DFT results

At the B2GP-PLYP-D3(BJ)//ωB97X-D3(BJ) level, the gas-phase ion-pair formation e⁻ + ZrF → Zr⁺ + F⁻ + e⁻ (remark: not checked against measurements; a ground state's spin is unsure; spin-contaminated; an atom's spin-orbit lowering may be too small) shows a thermodynamic threshold energy at 0 K of 9.47 eV. At the DFT-r2SCAN level, a freestanding [110]-oriented nanowire, 1.71 nm in diameter, of Mo in Im$\bar{3}$m, No. 229 (65 atoms per repeat, 300 K, current along the wire) (remark: not checked against measurements; the k-mesh may miscount a channel) shows a Sharvin conductance of 14.1 G₀, a ballistic conductance normalised to cross-sectional area of 0.479 ×10¹⁵ S/m², a ballistic conductance per unit area normalised by its bulk value of 0.417 and a ratio of electrical conductivity to that of the bulk for a common constant relaxation time of 0.141.